N on O's site next to Sc on Zr's site in monoclinic ZrO2 in P21/c (charge +1, spin 1/2, on the O site with 3 Zr at a mean 2.09 Å, about C1 symmetry, nucleus: Zr with 6 O at 2.06 to 2.27 Å and 1 N at 2.25 Å, 2.25 Å from the atom with the most spin) was studied in DFT-HSE06, where its quadrupolar coupling constant of ⁹¹Zr equals 20.8 MHz, its η$_{Q}$ equals 0.62, its site spin magnetisation (Voronoi-cell integration) equals -0.005 electrons, its integrated s spin density inside the atomic PAW sphere equals -0.002 electrons, its p contribution to the site's PAW-sphere spin magnetisation equals -0.001 electrons and its d-projected spin magnetization within the atom's PAW sphere equals -0.005 electrons.

Gallium substituting for hafnium complexed with tungsten substituting for hafnium in ordered Hf$_{0.5}$Zr$_{0.5}$O$_{2}$ in Pc, monoclinic (polar orthorhombic phase, Hf and Zr in alternate (001) planes, charge -1, spin 1, about C1 symmetry, nucleus: Zr with 7 O at 2.02 to 2.31 Å, 3.41 Å from the atom with the most spin) was studied in r2SCAN on HSE06 geometries (remark: not checked against measurements), where its quadrupolar coupling constant of ⁹¹Zr equals -25.2 MHz.